DFT results

Task: estimate the PBE+D3(BJ) result for ZrHfS$_{2}$Se$_{2}$ in P3m1 (-1.2% biaxial strain in the (0001) plane).
Answer: mean atomic volume 22.5 Å³/atom